{"compound": "HfTiNiW3", "space_group": "R3m", "method": "WC", "remark": "doubtful: it includes the strain energy of another functional's geometry", "ΔH_mix relative to HfTiNi₄ (F-43m) and HfTiW₄ (F-43m) [meV atom⁻¹]": 115.9}